Computed values

crystal & space group & method & calculated VBM–CBM gap [eV] \\
\hline
Cu10HgZn4Ge4SiTe20 & I-4 & hybrid DFT (HSE06) & 0.79 \\